Computed values

Compound, Space group, System, Functional, Remark, Result
Mn2NH, R-3m, on the lattice of Mn2NF, DFT (PBEsol), -, density of states within about 0.2 eV of the Fermi level 0.715 states/eV per atom; mean Fermi velocity 2.184 10⁵ m/s; spin polarisation near the Fermi level 6.67 %; largest spin moment on one atom 3.012 μB
Nb₆InGa, "Pm-3, No. 200", using the Nb₆InSn cell parameters, DFT (PBE), -, density of states within about 0.2 eV of the Fermi level 1.518 states/eV per atom
NaLiSc2Te4, P4/mmm, -, r2SCAN meta-GGA, doubtful, density of states within about 0.2 eV of the Fermi level 0.082 states/eV per atom
Pt₂GeSi, "Pmn2₁, No. 31", (001) in-plane biaxial strain of -1.5%, DFT (PBE), -, "density of states within about 0.2 eV of the Fermi level 0.243 states/eV per atom; energy relative to the unstrained cell 5.414 meV/atom; mean in-plane stress, positive in tension -3.603 GPa"
IrPtO₄, "Cmmm, No. 65", +1% axial strain in the [100] direction, DFT (PBE), -, "density of states within about 0.2 eV of the Fermi level 0.717 states/eV per atom; energy relative to the unstrained cell 1.183 meV/atom; uniaxial stress, positive in tension 3.526 GPa"
ZrTiS₃Se, "P3m1, No. 156", +1% axial strain in the [11-20] direction, rev-vdW-DF2, -, "density of states within about 0.2 eV of the Fermi level 0.196 states/eV per atom; energy relative to the unstrained cell 0.688 meV/atom; uniaxial stress, positive in tension 1.137 GPa"
SrCoNO₂, "P4/mmm, No. 123", -, SCAN, -, density of states within about 0.2 eV of the Fermi level 0.353 states/eV per atom; spin polarisation near the Fermi level -4.12 %; largest spin moment on one atom 0.976 μB
Ag₆InPb, "P4/mmm, No. 123", -, DFT (PBE), -, density of states within about 0.2 eV of the Fermi level 0.289 states/eV per atom
HfTiGeSi3, C2, +4.5% shear strain between [001] and [010], DFT-LDA, -, density of states within about 0.2 eV of the Fermi level 0.336 states/eV per atom; energy relative to the unstrained cell 7.319 meV/atom; shear stress 3.529 GPa
Ti₄Co₅Pt, "P4/mmm, No. 123", -, DFT (PBE), -, density of states within about 0.2 eV of the Fermi level 0.961 states/eV per atom
Hf2NbCN2, Imm2, -, r2SCAN+rVV10, -, density of states within about 0.2 eV of the Fermi level 0.304 states/eV per atom
Sr₂ZrNbO₆, "P4/mmm, No. 123", -, optB88-vdW, -, density of states within about 0.2 eV of the Fermi level 0.215 states/eV per atom